DFT results

Calculations on W3MoSi8 (P2/m) (-3% biaxial strain in the (010) plane) with r²SCAN yield a d_max from Mo to its first coordination shell of 2.615 Å and a lattice strain perpendicular to the (010) planes of 1.024 %.

Calculations on Cu3S4 (No. 227) with r²SCAN yield a mean atomic volume of 16 Å^3/atom.